According to GGA-PBEsol, L10 FePd (alternating spin-up and spin-down (110) planes) has a volume of 13.2 Å³/atom.

At the GGA-PBE level, Ba₂BiTaO₆ [Pmm2] (+1.5% equibiaxial strain in (100)) shows an energy relative to the unstrained cell of 2.278 meV/atom and a mean in-plane stress, positive in tension of 1.519 GPa.

At the HSE06@PBE level, a nanosheet of LaLuGeI₂ (in-plane εxx = εyy = +1.2%) (remark: doubtful) shows an ionization energy of 4.72 eV.

At the rigid-ion Morse (force field) level, Ti₂GeSiO₈ [C2/m] shows a bulk modulus of 260 GPa.

At the Vashishta (force field) level, moissanite-6H (SiC) (P63mc starting geometry (form 2)) shows an energy relative to the P63mc (form 1) structure of 2.37 meV/atom.

According to MACE-MPA-0 (machine-learned potential), Ga₂AsBi [R3m] has a volume of 28.5 Å³/atom.

According to GGA-PBEsol, TaW₂Mo₃N₆ [P3m1] (-0.75% equibiaxial strain in (112̄0)) has a strain normal to the (11-20) plane of 1.092 %.

According to PBE+U, VNbO₄ [Cmmm] (alternating spin-up and spin-down (110) planes) has a calculated band gap of 0.00 eV.

According to r²SCAN, Ba₃Sn₂ [P4₃2₁2] (uniaxial strain ε = -1% along [001]) has a mean transverse strain of 0.281 %.

At the GGA-PBE level, ordered CdSe₀.₂Te₀.₈ [R3m] shows a hole mass (harmonic mean over directions) of 0.117 m_e.

According to r2SCAN+rVV10, SrNdV2O5 [P4/mmm] (remark: doubtful: it includes the strain energy of another functional's geometry) has a formation energy of -3.03 eV/atom.

At the r²SCAN level, ZnAl [Fd-3m] shows a density of states within about 0.2 eV of the Fermi level of 0.339 states/eV per atom and a mean Fermi velocity of 13.61 10⁵ m/s.

At the MACE-MPA-0 (machine-learned potential) level, GdY₂N₃ [P3̄m1] shows a bulk modulus of 159 GPa.

According to rev-vdW-DF2, PtSnMoS₆ [P3m1] has a volume of 19.8 Å³/atom.

At the HSE level, a nanosheet of PtSe₂ shows an electron affinity of 4.27 eV.

At the GGA-PBEsol level, SnH₂ [I4/mmm] shows a volume of 12.1 Å³/atom.

According to PET-OMat-S+D3(BJ) (machine-learned potential), HfSSe [C2/m] has a volume of 23.1 Å³/atom.

According to GGA-PBEsol, RbAsF6 [R-3] has a mean electronic relative permittivity of 2.003, a long-wavelength refractive index (mean over directions) of 1.415 and a birefringence (extraordinary less ordinary index) of 0.015.

According to LDA, a nanosheet of GeS (remark: doubtful: it relaxed to a cell whose proportions differ from the given one's by over 8%) has an ionization energy of 4.77 eV.

At the LDA level, GdPt₃ [Pm3̄m] (fixed GdIr₃ cell) shows a density of states within about 0.2 eV of the Fermi level of 0.620 states/eV per atom, a mean Fermi velocity of 4.385 10⁵ m/s, a spin polarisation near the Fermi level of -2.36 % and a largest spin moment on one atom of 6.971 μB.

According to GGA-PBEsol, ordered NiGe₀.₅Si₀.₅ [P2₁/m] (-1% equibiaxial strain in (001)) has a volume of 12.4 Å³/atom.

According to GGA-PBE, SnZn₅S₆ [P3m1] has a mean electron effective mass of 0.92 m_e.

According to MACE-MPA-0 (machine-learned potential), Ni₃Ru₄ [I4/mmm] has a shear modulus (Hill average) of 125.7 GPa, a Young's modulus (Hill average) of 321.9 GPa, an elastic constant C11 of 416.5 GPa, an elastic constant C12 of 118.9 GPa, an elastic constant C13 of 193.3 GPa and an elastic constant C33 of 357.3 GPa.

According to PET-OMAD-S (machine-learned potential), 211 MAX phase Zr₂AlC (at 3 gigapascals) has a volume of 16.5 Å³/atom.